DFT results

amorphous InGaZnO4 of low density (5.53 g/cm³), mean spectrum of 8 random O atoms, defect-free, quenched sample 1, 1 eV broadening, energy scale calibrated to ZnO's measured peak | r²SCAN with a full core hole (remark: not checked against measurements; a learned potential made the glass) | cross-section at the top of the only O K-edge NEXAFS peak: 0.92 Mb